First-principles data

When V_O–2H complex near the interface of a-SiO₂ on a-InGaZnO₄ (distance from interface 1 into the amorphous SiO₂: 5.6 Å) is calculated with HSE06 hybrid DFT (remark: one site in one model; shallow levels aren't counted; the passivant doesn't stay bonded at the defect; includes a wider rearrangement of the stack), the stable charge state across the a-InGaZnO₄ band gap is 4 e.